Mn1 O6 Sc2 Ti1 (R3) by r2SCAN+U and HSE06 → high-frequency dielectric constant 4.53, ionic permittivity 16.3, optical index n 2.13, linear birefringence 0.062, reflectance in the transparent region below the gap 0.130, high-frequency polarizability α$_{∞}$ 14.6 Å³ per formula unit
C1 Mg1 N2 (R-3m), electrons in the conduction band by HSE06 with spin–orbit coupling → thermopower S with 1e+18 carriers/cm³ at 600 K -675 uV/K, thermopower S with 1e+19 carriers/cm³ at 600 K -477 uV/K, thermopower S with 1e+20 carriers/cm³ at 600 K -282 uV/K, thermopower S with 1e+21 carriers/cm³ at 600 K -112 uV/K